| Crystal | Symmetry | Functional | Remark | Magnetic moment [Bohr magnetons per atom] |
|---|---|---|---|---|
| lithium zirconium nitride | P3̄m1 | DFT (LDA) | - | 0.00 |
| Zr₂CdAl | P4/mmm | DFT (r2SCAN) | - | 0.00 |
| Sc3AlN | Pm-3m | DFT (r2SCAN) | - | 0.00 |
| BiScO₄ | P2/c | HSEsol | - | 0.00 |
| Sc31AlO32(O2)16 | Cm | DFT (r2SCAN) | - | 0.00 |
| SrPr4Sn15 | P4/mmm | OFR2 | 4f moments left out | 0.00 |
| beta-gadolinium molybdate | P4̄2₁m | r²SCAN+U | the magnetic order is undecided | 0.00 |
| CdAu₂GeTe₂S₂ | C2 | r²SCAN+rVV10 | - | 0.00 |
| ScSbSe3 | R3m | r²SCAN+D4 | - | 0.00 |
| PrPd₂Al | Pnma | DFT (r2SCAN) | 4f moments left out | 0.00 |
| BaLaCuS₃ | Cmcm | DFT (r2SCAN) | - | 0.00 |
| ZrCo₇Pd₂₄ | Pm3̄m | DFT (r2SCAN) | the magnetic order is undecided | 0.11 |
| Hf3Ru3GeAs2 | P-62m | DFT (r2SCAN) | - | 0.00 |
| NiMnP2O7 | C2 | hybrid DFT (HSE06) | - | 0.00 |
| CaRh₂Si | P6₃/mmc | DFT (r2SCAN) | - | 0.00 |
| Tm₂PbTe | I4₁/amd | r²SCAN+rVV10 | 4f moments left out | 0.00 |